YP₂ (P6/mmm) by DFT (r2SCAN) → density of electronic states g(E) within roughly 0.2 eV on either side of the Fermi level 0.362 states/eV per atom, mean Fermi speed 10.30 10⁵ m/s